First-principles data

Formula & Space group & Case & Theory & Energy of cleavage [J/m²] \\
\hline
Pt3TeS4Se & R3 & sheet, 2 layers & HSE06+D3 & 0.45 \\